Computed values

formula	symmetry	case	method	remark	result
CsRbCd₈P₄Bi₂	C2/m	-	PET-OMAD-S (machine-learned potential)	-	transverse sound velocity v_t of the polycrystalline aggregate 1.669 km s⁻¹; Debye characteristic temperature from elastic data 183.4 K
Zn₈SeTe₇	P3m1	neutral interstitial H (Hᵢ), 48-atom supercell	hybrid DFT (HSE06)	doubtful	total magnetic moment per cell 0.000 μ_B; maximum spin magnetic moment on a single atom 0.026 μ_B
Sr4Bi2O	I4mm	(100) surface, 9.9 Å film	DFT (r2SCAN)	-	calculated VBM–CBM gap 0.37 eV
CoPdNi₃ intermetallic	R3m	(112̄0)-oriented surface, 3.8 Å thick film	PBEsol+DMFT	-	calculated VBM–CBM gap 0.00 eV
Ba2SrZn2Ga2	R-3m	(11-20) surface, 6.7 Å film	hybrid DFT (HSE06)	-	calculated VBM–CBM gap 0.00 eV
tantalum disilicide (TaSi₂)	P3₁12	Na dopant on a Si site (NaSi), substituted fraction x = 1/18	PET-OMAD-S (machine-learned potential)	-	ΔE_sub 2.99 eV
Cs₃VO₂S₂	Imm2	(100)-oriented surface, 16.3 Å thick film	vdW-DF3-opt2	-	CBM depth below vacuum 2.08 eV
Zr₄Si₅Ge₃	Cm	-	SevenNet-l3i5 (machine-learned potential)	-	Voigt–Reuss–Hill shear modulus 60.05 GPa; Young's modulus (Voigt–Reuss–Hill average) 153.4 GPa; highest Γ-point phonon frequency of the simulation cell 394.0 cm^-1; ΔH_mix relative to ZrSi₂ (Cmcm) and ZrGe₂ (Cmcm) 29.42 meV atom⁻¹; ν (Hill average) 0.278; longitudinal wave velocity of the polycrystalline aggregate 5.836 km s⁻¹
Ti₂WGa₂ intermetallic	P4/mbm	-	DFT (r2SCAN)	-	formation energy per atom -0.36 eV atom⁻¹
PtPd2Te3Se3	R3	sheet, 1 layer	r²SCAN+D3(BJ)	doubtful	valence band maximum below the vacuum level 4.83 eV
ErRuAuSn	I-4m2	-	PBEsol+DMFT	-	largest lasting magnetic moment of any d shell in the paramagnetic regime 0.259 μ_B; max. instantaneous d moment 1.469 μ_B; m*/m_band 1.202
LaPd₅P (lanthanum palladium phosphide)	P4/mmm	Se dopant on a P site (SeP), substituted fraction x = 1/4	r²SCAN+rVV10	-	density of states within about 0.4 eV of the Fermi energy 0.361 states/eV per atom